{"formula": "Cl on O's site in amorphous In-Ga-Zn oxide (In:Ga:Zn = 1:2:1)", "case": "at an O site originally bonded to Ga at 1.84 Å, Ga at 1.87 Å, Zn at 2.33 Å", "xc": "DD-PBE0", "remark": "a learned potential made the glass; not checked against measurements; one site in one model", "ΔE for filling V_O with ½Cl₂ (q = 0 → +1, EF = E_CBM, negative if favorable) [eV]": -1.84, "ΔE for filling V_O with ½Cl₂ (q = +2 → +1, EF = E_CBM, negative if favorable) [eV]": -2.86}
{"formula": "the gas-phase dissociative ionization e⁻ + CHFClI → CHClI⁺ + F + 2 e⁻", "xc": "CCSD(T)//ωB97X-D3(BJ)", "0 K thermochemical threshold energy [eV]": 12.48}